DFT results

Within MACE-MPA-0 (machine-learned potential), the (001) surface of rock-salt germanium carbide (Fm-3m) (film 8.7 angstroms in thickness) is found to have a surface energy γ of 0.42 J/m^2.
The (101) surface of TlSe-type thallium indium ditelluride (film 5.4 angstroms in thickness) was studied in PET-OMat-S (machine-learned potential), where its surface energy γ equals 0.09 J/m^2.
The (001) surface of ferrite (iron) (film 4.2 angstroms in thickness) was studied in MACE-MPA-0 (machine-learned potential), where its surface energy γ equals 2.52 J/m^2. Experiment gives Fe (Im-3m) a mean surface energy of 2 J/m² (rounded value).
Within EAM (force field), the (11-20) surface of NiCu2Al (R-3m) (film 6.5 angstroms in thickness) is found to have a surface energy γ of 1.58 J/m^2.
Within DFT (r2SCAN), the (111) surface of Cs2ZrI6 (Fm-3m) (13.3 Å film) is found to have a surface energy γ of 0.06 J/m^2.
Within DFT (r2SCAN), the (11-20) surface of KO3Br (R3m) (film 14.8 angstroms in thickness) is found to have a surface energy γ of 0.20 J/m^2.
The (110) surface of HfPdBi (I4mm) (film 7.2 angstroms in thickness) was studied in rev-vdW-DF2, where its surface energy γ equals 1.21 J/m^2.
The (11-20) surface of dibarium nitride (R-3m) (film 7.9 angstroms in thickness) was studied in DFT (r2SCAN) (remark: doubtful: it includes the strain energy of another functional's geometry), where its surface energy γ equals 0.23 J/m^2.
The (11-20) surface of PbCdS2 (R-3m) (film 8.0 angstroms in thickness) was studied in PBE+D3, where its surface energy γ equals 0.58 J/m^2.
The (010) surface of MgCd2ZnTe4 (Cm) (film 11.5 angstroms in thickness) was studied in MS2 (remark: doubtful: it includes the strain energy of another functional's geometry), where its surface energy γ equals 0.29 J/m^2.
Within DFT (LDA), the (0001) surface of β-Si3N4 (P63/m) (7.3 Å film) (remark: doubtful: it includes the strain energy of another functional's geometry) is found to have a surface energy γ of 3.09 J/m^2. Experiment gives Si3N4 (phase not stated) a mean surface energy of 1.8 J/m² (clean powder surface).
The (111) surface of fcc cobalt (film 14.2 angstroms in thickness) was studied in DFT (LDA) (remark: doubtful: it includes the strain energy of another functional's geometry), where its surface energy γ equals 2.66 J/m^2. When Co (Fm-3m) is measured, the mean surface energy is 2.282 J/m² (high temperature, near melting point).
The (311) surface of fcc gold (film 12.5 angstroms in thickness) was studied in DFT-PBE, where its surface energy γ equals 0.89 J/m^2. Experimentally, Au (Fm-3m) has a mean surface energy of 1.4 J/m² (solid-vapor).
The (110) surface of TiCoBi (F-43m) (8.4 Å film) was studied in LAK (remark: doubtful: it includes the strain energy of another functional's geometry), where its surface energy γ equals 1.28 J/m^2.
The (100) surface of Si3C2Ge (Imm2) (6.4 Å film) was studied in DFT (r2SCAN) (remark: doubtful: it includes the strain energy of another functional's geometry), where its surface energy γ equals 1.55 J/m^2.
The (0001) surface of Mg3Sn (P63/mmc) (10.3 Å film) was studied in DFT (LDA) (remark: doubtful: it includes the strain energy of another functional's geometry), where its surface energy γ equals 0.63 J/m^2.
The (010) surface of CrCoCu (Imm2) (8.7 Å film) was studied in DFT-PBE (remark: doubtful), where its surface energy γ equals 2.98 J/m^2.
Within DFT-PBE, the (010) surface of Ta2NbCN2 (Amm2) (film 4.6 angstroms in thickness) is found to have a surface energy γ of 3.17 J/m^2.
Within SevenNet-l3i5 (machine-learned potential), the (100) surface of SnPbGe2 (Pmn21) (film 6.6 angstroms in thickness) is found to have a surface energy γ of 0.38 J/m^2.
Within DFT-PBEsol, the (001) surface of cadmium antimonide (Pbca) (film 8.7 angstroms in thickness) is found to have a surface energy γ of 0.34 J/m^2.
Within DFT-PBEsol, the (0001) surface of Ag2In3 (P-3m1) (film 11.7 angstroms in thickness) is found to have a surface energy γ of 0.57 J/m^2.
The (100) surface of GaB2N3 (Imm2) (film 8.2 angstroms in thickness) was studied in PET-OMat-S (machine-learned potential), where its surface energy γ equals 1.41 J/m^2.
Within DFT (r2SCAN), the (10-10) surface of hafnium silicate (P63mc) (film 5.1 angstroms in thickness) is found to have a surface energy γ of 0.47 J/m^2.
The (100) surface of ruthenium dioxide (P42/mnm) (film 8.9 angstroms in thickness) was studied in DFT-PBEsol, where its surface energy γ equals 1.65 J/m^2.